Simulation summary

According to HSE06, Al1 Ga1 N2 [R-3m] has a calculated smallest direct gap of 4.285 eV. At the HSE06 level, TlPF6 [R-3m] shows a calculated smallest direct gap of 7.414 eV.